DFT results

Formula; Case; Method; Remark; Adsorption energy (negative if bound) [eV]
Zr(NEt2)4 adsorbed on hydroxylated α-Al2O3(0001), with 15.3 bridging OH per nm²; not dissociated, surface concentration 0.73E14 cm-2; RPBE-D3//r2SCAN+rVV10; not checked against measurements; -1.26